Calculated properties

Within mBEEF, HfNbPd in P4/nmm is found to have a formation energy from the elements of -0.5 eV/atom.